HSE06 run on monoclinic hafnium(IV) oxide, pair made of a Hf vacancy and substitutional W on the Hf site (V_Hf–W_Hf), net spin 0 μB at charge 0 and 1 μB at charge -1 (remark: one charge is never the lowest (negative U); the carrier changes its orbital on the way; one vibration describes it poorly; the host also self-traps holes; such barriers missed their lab check, and real ones can be far lower) finished: classical capture barrier from the configuration-coordinate curves (hole capture at charge -1) = 0.57 eV